Compound, Space group, Method, Cell volume per atom [A^3/atom]
Zn5S4Te, I-4m2, SevenNet-l3i5 (machine-learned potential), 22
CoAuGeSi, No. 31, PBEsol, 15